Calculated properties

Q: What does DFT-PBEsol give for Ti substituting for Bi in rhombohedral BiAlO3 (space group R3c) (1 in 8)?
A: The net spin magnetic moment per cell is 1 Bohr magnetons and the maximum spin magnetic moment on a single atom is 0.719 Bohr magnetons.

Task: estimate the DFT-r2SCAN result for a H substitutional on O (site 2 of 2) in ramsdellite-type TiO2 (sublattice concentration 1/16).
Answer: net spin magnetic moment per cell 1 Bohr magnetons and maximum spin magnetic moment on a single atom 0.310 Bohr magnetons

Task: estimate the HLE17 result for a neutral Sc vacancy (site 4 of 5) in rhombohedral YSc5InN7 (space group R3m, rhombohedral) (supercell of 42 atoms) (remark: doubtful: the moment doesn't fit the electron count, so bands are partly filled on this k-mesh).
Answer: net spin magnetic moment per cell 2.624 Bohr magnetons and maximum spin magnetic moment on a single atom 0.338 Bohr magnetons

Q: What does MS1 give for the neutral K self-interstitial in cubic CsKSiH6 (space group F-43m, cubic) (supercell of 72 atoms) (remark: doubtful: the moment doesn't fit the electron count, so bands are partly filled on this k-mesh)?
A: The net spin magnetic moment per cell is 0.749 Bohr magnetons and the maximum spin magnetic moment on a single atom is 0.016 Bohr magnetons.

Task: estimate the AM05 result for an In substitutional on Zn (site 2 of 2) in monoclinic BeZnTe2 (space group Cm, monoclinic) (sublattice concentration 1/8) (remark: doubtful).
Answer: net spin magnetic moment per cell 0.443 Bohr magnetons and maximum spin magnetic moment on a single atom 0.093 Bohr magnetons

Q: What does r2SCAN+rVV10 give for a Mn substitutional on Ti in tetragonal TiZnIn2 (space group P4/mmm, tetragonal) (12.5% Mn doping) (remark: doubtful)?
A: The net spin magnetic moment per cell is 4.321 Bohr magnetons.

Q: What does SCAN+rVV10 give for Sn substituting for Bi in BiTeO3I (space group P21/c) (1 in 4)?
A: The net spin magnetic moment per cell is 0.999 Bohr magnetons and the maximum spin magnetic moment on a single atom is 0.332 Bohr magnetons.

Task: estimate the DFT-PBEsol result for a Mo substitutional on Mn in tetragonal ScMnPt2 (space group P4/mmm, tetragonal) (sublattice concentration 1/8) (remark: doubtful).
Answer: net spin magnetic moment per cell 26.77 Bohr magnetons

Q: What does r2SCAN+rVV10 give for Rh substituting for Si (site 1 of 2) in B3Si (space group Imma) (1 in 8)?
A: The net spin magnetic moment per cell is 1 Bohr magnetons and the maximum spin magnetic moment on a single atom is 0.387 Bohr magnetons.

Q: What does HSE06+D3(BJ) give for the neutral S self-interstitial in monoclinic WVS2Se2 (space group Pm, monoclinic) (supercell of 24 atoms)?
A: The net spin magnetic moment per cell is 4.138 Bohr magnetons and the maximum spin magnetic moment on a single atom is 1.202 Bohr magnetons.

Q: What does DFT-r2SCAN give for Nb substituting for Ga (site 2 of 2) in β-Ga2Se3 (space group Cc) (1 in 12)?
A: The net spin magnetic moment per cell is 2 Bohr magnetons and the maximum spin magnetic moment on a single atom is 1.222 Bohr magnetons.

Task: estimate the DFT (LDA) result for a Zn substitutional on Ga in trigonal GaAl3P3Sb (space group P3m1, trigonal) (sublattice concentration 1/4) (remark: doubtful).
Answer: net spin magnetic moment per cell 0.000 Bohr magnetons and maximum spin magnetic moment on a single atom 0.000 Bohr magnetons

Task: estimate the DFT-r2SCAN result for a Ca substitutional on Rb in monoclinic RbGaCr2O8 (space group C2/m, monoclinic) (sublattice concentration 1/4).
Answer: net spin magnetic moment per cell 1 Bohr magnetons and maximum spin magnetic moment on a single atom 0.370 Bohr magnetons

Q: What does r2SCAN+D3(BJ) give for a Lu substitutional on Ba (6-fold site) in palmierite-type Ba3Nb2O8 (sublattice concentration 1/12) (remark: doubtful)?
A: The net spin magnetic moment per cell is 0.001 Bohr magnetons and the maximum spin magnetic moment on a single atom is 0.000 Bohr magnetons.

Task: estimate the BEEF-vdW result for a Na substitutional on Cr in rock-salt CrN (sublattice concentration 1/16) (remark: not the ground state; doubtful).
Answer: net spin magnetic moment per cell 35.3 Bohr magnetons

Task: estimate the r2SCAN+rVV10 result for a vanadium substitutional on Mo in orthorhombic CaMo2O4 (space group Imma, orthorhombic) (sublattice concentration 1/8).
Answer: net spin magnetic moment per cell 1 Bohr magnetons and maximum spin magnetic moment on a single atom 1.633 Bohr magnetons

Task: estimate the PBEsol+SOC result for a Ni substitutional on Sc in thortveitite-type Sc2Si2O7 (sublattice concentration 1/6).
Answer: net spin magnetic moment per cell 1.013 Bohr magnetons, maximum spin magnetic moment on a single atom 0.845 Bohr magnetons and largest magnitude of the atomic orbital moment μL 0.064 Bohr magnetons

Q: What does DFT-PBEsol give for Ge substituting for B in Li2AlBS4 (space group I-4) (1 in 8)?
A: The net spin magnetic moment per cell is 1 Bohr magnetons and the maximum spin magnetic moment on a single atom is 0.195 Bohr magnetons.

Task: estimate the DFT (LDA) result for a neutral Br interstitial in Na2CdSnBr6 (space group R3) (30-atom cell) (remark: doubtful: the moment doesn't fit the electron count, so bands are partly filled on this k-mesh).
Answer: net spin magnetic moment per cell 0.761 Bohr magnetons and maximum spin magnetic moment on a single atom 0.149 Bohr magnetons

Task: estimate the DFT-r2SCAN result for a neutral Ag vacancy (site 2 of 2) in rhombohedral NaAg2SbBr6 (space group R3, rhombohedral) (supercell of 30 atoms) (remark: doubtful: the moment doesn't fit the electron count, so bands are partly filled on this k-mesh).
Answer: net spin magnetic moment per cell 0.780 Bohr magnetons and maximum spin magnetic moment on a single atom 0.090 Bohr magnetons

Task: estimate the DFT (LDA) result for a neutral Sc vacancy (site 1 of 2) in Sc3PdAg3O8 (space group C2/m) (30-atom cell) (remark: doubtful: the moment doesn't fit the electron count, so bands are partly filled on this k-mesh).
Answer: net spin magnetic moment per cell 0.882 Bohr magnetons and maximum spin magnetic moment on a single atom 0.109 Bohr magnetons

Q: What does DFT (LDA) give for Nb substituting for Te in a sheet of ZrTeS4 (1 in 6)?
A: The net spin magnetic moment per cell is 0.999 Bohr magnetons and the maximum spin magnetic moment on a single atom is 0.473 Bohr magnetons.

Q: What does DFT (LDA) give for a Ge substitutional on Ga in tetragonal GaAl2BN4 (space group I-4, tetragonal) (sublattice concentration 1/5) (remark: doubtful)?
A: The net spin magnetic moment per cell is 0.001 Bohr magnetons and the maximum spin magnetic moment on a single atom is 0.000 Bohr magnetons.

Q: What does DFT-PBEsol give for La4Ni3CO7 (space group Immm) (far pair) (remark: doubtful)?
A: The net spin magnetic moment per cell is 0.519 Bohr magnetons and the pair interaction energy E_int (negative values indicate attraction) is 0.581 eV.

Task: estimate the vdW-DF-C09 result for a neutral Nb vacancy in monoclinic HfNb2TiO8 (space group C2, monoclinic) (supercell of 36 atoms) (remark: doubtful).
Answer: net spin magnetic moment per cell 0.010 Bohr magnetons

Task: estimate the DFT-HSE06 result for a B substitutional on P (4-fold site) in orthorhombic Sr2MnPt7P3 (space group F222, orthorhombic) (sublattice concentration 1/6).
Answer: net spin magnetic moment per cell 9.889 Bohr magnetons and maximum spin magnetic moment on a single atom 4.503 Bohr magnetons

Q: What does DFT-PBEsol give for Mo substituting for Mg (site 2 of 2) in clinopyroxene MgGeO3 (space group C2/c) (12.5% Mo) (remark: doubtful: the moment doesn't fit the electron count, so bands are partly filled on this k-mesh)?
A: The net spin magnetic moment per cell is 2.963 Bohr magnetons and the maximum spin magnetic moment on a single atom is 1.824 Bohr magnetons.

Q: What does DFT-r2SCAN give for a neutral Hf vacancy in HfTiFeIr (space group F-43m) (32-atom cell) (remark: doubtful: a reported test of magnetic order or of stability may not show what is said of it)?
A: The net spin magnetic moment per cell is 9.356 Bohr magnetons.

Task: estimate the DFT-HSE06 result for a Cl substitutional on S (site 4 of 4) in trigonal MgZn2S2Se (space group P3m1, trigonal) (sublattice concentration 1/16) (remark: doubtful).
Answer: net spin magnetic moment per cell 0.000 Bohr magnetons and maximum spin magnetic moment on a single atom 0.000 Bohr magnetons

Task: estimate the DFT-r2SCAN result for a Li substitutional on Ru in rhombohedral Ba2LaRuO6 (space group R-3, rhombohedral) (sublattice concentration 1/4) (remark: not the ground state; doubtful: the moment doesn't fit the electron count, so bands are partly filled on this k-mesh).
Answer: net spin magnetic moment per cell 10.41 Bohr magnetons and maximum spin magnetic moment on a single atom 1.557 Bohr magnetons

Q: What does r2SCANh give for Pb substituting for In (site 2 of 6) in In6AlP7 (space group R3m) (1 in 18) (remark: doubtful)?
A: The net spin magnetic moment per cell is 0.500 Bohr magnetons and the maximum spin magnetic moment on a single atom is 0.077 Bohr magnetons.

Task: estimate the DFT-r2SCAN result for Cl substituting for C in Al4CO4 (space group Cmc21) (1 in 4).
Answer: net spin magnetic moment per cell 1 Bohr magnetons and maximum spin magnetic moment on a single atom 0.054 Bohr magnetons